{"compound": "hexagonal Cu4Zr3Si2", "space_group": "P-62m", "system": "r2SCAN-optimized geometry", "method": "r2SCAN with spin–orbit coupling", "ρ₀λ product along a (constant mean free path approximation) [×10⁻¹⁶ Ω m²]": 32.1, "product of bulk resistivity and electron mean free path for current along c, with constant mean free path [×10⁻¹⁶ Ω m²]": 29.6, "ρ_0λ from the directionally averaged conductivity in the constant-mean-free-path approximation [×10⁻¹⁶ Ω m²]": 31.2}
{"compound": "hexagonal In3Sr", "space_group": "P63/mmc", "system": "r2SCAN-optimized geometry", "method": "r2SCAN with spin–orbit coupling", "ρ₀λ product along a (constant mean free path approximation) [×10⁻¹⁶ Ω m²]": 17.7, "product of bulk resistivity and electron mean free path for current along c, with constant mean free path [×10⁻¹⁶ Ω m²]": 10.6, "ρ_0λ from the directionally averaged conductivity in the constant-mean-free-path approximation [×10⁻¹⁶ Ω m²]": 14.5}
{"compound": "C15 YAl2", "method": "r²SCAN", "remark": "not checked against measurements", "ρ₀λ product (constant mean free path approximation) [×10⁻¹⁶ Ω m²]": 17.5}
{"compound": "khatyrkite (Al2Cu)", "system": "r2SCAN-optimized geometry", "method": "GGA-PBEsol", "ρ₀λ product along a (constant mean free path approximation) [×10⁻¹⁶ Ω m²]": 8.14, "product of bulk resistivity and electron mean free path for current along c, with constant mean free path [×10⁻¹⁶ Ω m²]": 6.63, "ρ_0λ from the directionally averaged conductivity in the constant-mean-free-path approximation [×10⁻¹⁶ Ω m²]": 7.57}